[r2SCAN+rVV10] LaAuO2(SeO4) (P-1): theoretical band gap = 2.09 eV
[vdW-DF3-opt2] GeAs2Te4 (R3m): theoretical band gap = 0.07 eV